* Cl in-diffusion saddle point for the Si termination of TaSi2(10-12), chlorine coverage 1.0 nm⁻², connecting the most favorable sites on the surface and at most 2.15 Å beneath it: rev-vdW-DF2 (remark: the saddle leads to a state with a displaced host atom) height of Cl above the clean surface's top atoms -1.54 Å, distance from Cl to the nearest Ta 2.33 Å, distance from Cl to the nearest Si 2.46 Å, Bader charge of Cl -0.76 e